Calculated properties

A vacancy of Hf next to interstitial H in monoclinic HfO2 (space group P21/c) (charge -1, atom: Hf with 6 O at 2.03 to 2.21 Å, 3.5 Å from the defect) was studied in r2SCAN ΔSCF (remark: such values missed their lab check, which had only other elements; the frozen core may make Hf's shifts 10 to 20% too large), where its core-level Hf 4f binding-energy shift (relative to the perfect crystal) equals -0.13 eV, its initial-state part of the Hf 4f shift (relative to the perfect crystal) equals -0.13 eV and its final-state (screening) part of the Hf 4f shift (relative to the perfect crystal) equals 0.00 eV.
the gas-phase ion-pair formation e⁻ + nBu → CH3CH2CH2CH⁺ (rearranged) + H⁻ + e⁻ (parent molecule: butyl radical) was studied in CCSD(T)//ωB97X-D3(BJ) (remark: not checked against measurements), where its thermochemical threshold energy at 0 K equals 10.22 eV.
Within r2SCAN with HSE06 band edges + a hydrogenic model with r2SCAN's band mass, Ag_i in diamond cubic Si (best-case growth conditions for incorporation, μ_Ag = 0 eV with the elemental standard state as zero) (remark: a lower state may be missing; not checked against measurements) is found to have a formation energy with Fermi level at valence band top (charge 0) of 2.97 eV.
An O atom (bonded to 1 In and 3 Zn at 1.97 to 2.14 Å) in amorphous In-Ga-Zn-O (In:Ga:Zn = 3:1:2) (quenched structure 7, no defects) was studied in r2SCAN meta-GGA (remark: such values missed their lab check; a learned potential made the glass; the sign means little, as η is near 1), where its quadrupole coupling C_Q of ¹⁷O equals 2.12 MHz and its field-gradient asymmetry η equals 0.90.
Within PBE0-D3(BJ)//ωB97X-D3(BJ), the electron-induced loss of a singly charged hydrogen cation from gas-phase InH2(OH2) leaving neutral InH(OH2) and 2 free electrons (remark: not checked against measurements) is found to have a thermochemical threshold energy at 0 K of 15.12 eV.
the removal of one chlorine atom from an isolated CrO2Cl molecule to leave CrO2 was studied in PBE0-D3(BJ)//ωB97X-D3(BJ) (remark: not checked against measurements; the double hybrid and the other functionals disagree), where its bond dissociation energy at 0 K equals 3.53 eV.
[Ce(C2H5O7P2)(OH)(H2O)5]− in water (square antiprismatic, doublet, ligand bound by 2 phosphoryl O, protonated at alcohol O and phosphoryl O; ligand, in any protonation state: 1-hydroxyethane-1,1-diphosphonate) was studied in B3LYP-D4/C-PCM with no outer waters, where its highest harmonic wavenumber equals 3839 cm-1.
the surface dissociation step CO(ad) → C(ad) + O(ad) on CoAl(110), Al/Co termination was studied in harmonic transition-state theory on optB88-vdW//rev-vdW-DF2 (remark: the same calculation in rev-vdW-DF2 missed its lab check on barriers), where its log10 of the forward rate constant in s⁻¹ (200 °C) equals -8.1, its log10 of the forward rate constant in s⁻¹ (300 °C) equals -4.6, its log10 of the forward rate constant in s⁻¹ (400 °C) equals -2.2, its log10 of the backward rate constant in s⁻¹ (300 °C, per site at unit coverages) equals -0.5 and its log10 of the reaction probability per collision from the gas (300 °C) equals -1.5.
heavily B-doped 4H-SiC (P6_3mc) with 2.78% substitution on the C sublattice (1.3×10²¹ cm⁻³) (periodic supercell, dopant charge state q = 0, k site next to 4 Si, undoped r2SCAN cell parameters, site point group 3m, SOC not included) was studied in HSE06 on r2SCAN geometries (remark: not checked against measurements; another form is close in energy, and other methods may prefer it; its carriers are neither clearly free nor bound; the valence band edge is ill-defined), where its calculated mean energy of the minority-spin impurity band in the gap (above the valence band edge) equals 0.56 eV, its calculated bottom of the minority-spin impurity band in the gap (above the valence band edge) equals 0.50 eV, its calculated top of the minority-spin impurity band in the gap (above the valence band edge) equals 0.74 eV, its filling of the minority-spin impurity band in the gap equals 25 %, its share on B of the minority-spin impurity band in the gap equals 21 % and its share on B's neighbors of the minority-spin impurity band in the gap equals 21 %.
A Ga atom (with a share of the trapped electrons; neighbours O at 1.90, 1.94 and 1.97 Å; nearest metal In at 2.75 Å; 1.58 Å from the defect) at an O vacancy (charge 0; the missing O was bonded to 3 In and 1 Ga; nearest metals Ga at 1.6 Å, In at 1.9 Å, In at 2.4 Å, In at 2.4 Å and Ga at 3.5 Å) in amorphous In-Ga-Zn-O (In:Ga:Zn = 2:1:2) was studied in r2SCAN ΔSCF (remark: not checked against measurements; a learned potential made the glass), where its core-level Ga 2p binding-energy shift (relative to its element's mean in the defect-free film) equals -0.32 eV.
the short-circuited TaC(111)/wz-Al0.75Sc0.25N(0001)/TaC(111) heterostructure with each electrode terminated by its C plane (thickness = 8 cation planes, lower-concentration cation in ordered zigzag chains, misfit strain applied to the rock-salt TaC electrodes, abrupt interfaces and a single domain assumed) was studied in HSE06 band edges on the r2SCAN+rVV10 line-up (remark: this method missed its lab check), where its electron barrier (interface that the polarization points away from) equals 2.45 eV, its electron barrier (interface that the polarization points toward) equals 3.21 eV, its hole barrier (interface that the polarization points away from) equals 2.70 eV and its hole barrier (interface that the polarization points toward) equals 1.94 eV.
Within one-shot HSE06 on r2SCAN+rVV10 orbitals and geometries, an unsupported 6-cation-layer slab model of the brookite TiO2 (100) surface (Miller indices refer to a 9.2 × 5.4 × 5.1 Å cell, 1 O per 28 Å² cell on each surface replaced by 2 F each) (remark: not checked against measurements; one-shot gaps come out too wide in this compound; the k-mesh can miss a band edge) is found to have an electron affinity (from the bulk band edge, mean of both faces) of 5.18 eV.
One impact of a neutral 35 eV Ar atom on rearranged form of amorphous SiO2 with F (incident along the normal, on a line that passes 0.56 Å from F 1.4 Å below the top and 0.92 Å from Si 2.3 Å below the top, slab at 0 K) was studied in PBEsol on r2SCAN geometries (remark: not checked against measurements; one trajectory, not a mean; a learned potential made the glass), where its lasting energy change (of the relaxed slab and whatever left it, at rest, over the untouched slab and the free projectile) equals 9.60 eV.
Within r2SCAN with semicore states, the 24 Zn atoms in amorphous In-Ga-Zn oxide (In:Ga:Zn = 4:2:3) (defect-free, quenched sample 5) (remark: such values missed their lab check; a learned potential made the glass) is found to have a mean size of the quadrupole coupling C_Q of ⁶⁷Zn (over all) of 21.5 MHz, a mean size of the quadrupole coupling C_Q of ⁶⁷Zn (over the 19 bonded to 4 O) of 21.9 MHz and a mean size of the quadrupole coupling C_Q of ⁶⁷Zn (over the 5 bonded to 5 O) of 19.8 MHz.
N(CH3)3 adsorbed on the (110) facet of Al3Ta with Al as the terminating layer was studied in detailed balance with unit sticking on r2SCAN+rVV10//rev-vdW-DF2 (remark: the same calculation in rev-vdW-DF2 missed its lab check on binding energies), where its log10 of the desorption rate constant in s⁻¹ (200 °C) equals 5.2, its log10 of the desorption rate constant in s⁻¹ (300 °C) equals 7.2 and its log10 of the desorption rate constant in s⁻¹ (400 °C) equals 8.5.
Within rev-vdW-DF2//r2SCAN+rVV10, the reaction Mo(CO)6 → Mo(CO)5* + CO* on (2×1)-O/Mo(110) with 1/2 ML of O at 3-fold sites (1.12 nm² supercell) (remark: not checked against measurements) is found to have a reaction energy (from the separated reactants to the adsorbed products) of -0.83 eV.